DFT results

| crystal | system | method | remark | log_10 k(400 °C) for barrier crossing by the adsorbed reactant (k in s⁻¹) |
|---|---|---|---|---|
| OH-terminated α-cristobalite SiO2(101) with 4.9 OH nm⁻² as single silanols | reaction O-AlMe(OH)* + H2O → O-Al(OH)2* + CH4 (co-reactant's ligand exchange; following O-H* + AlMe3 → O-AlMe2* + CH4 and then O-AlMe2* + H2O → O-AlMe(OH)* + CH4; the grafted Al is bonded to one O and one OH of the surface), periodic cell with a 1.63 nm² cross section | transition-state theory on rev-vdW-DF2//r2SCAN+rVV10 | r2SCAN+rVV10 missed its lab check on barriers | 4.0 |